DFT results

We ran PBE on tetragonal intermetallic TiMg (P4/mmm, tetragonal) and found that its net magnetic moment is 0.51 μB per atom.

We ran GLLB-SC on monoclinic Sn3GeSi2N8 (Pm, monoclinic) and found that its theoretical smallest direct gap is 2.684 eV.

When tetragonal intermetallic PtAg2Ir3 (P4mm, tetragonal) is calculated with PET-OMat-S (machine-learned potential), the formation energy is 0.07 eV per atom.

When tetragonal Zn4GeSiO8 (I-4, tetragonal) is calculated with PBEsol (remark: doubtful), the hole mass (harmonic mean over directions) is 2.873 m_e.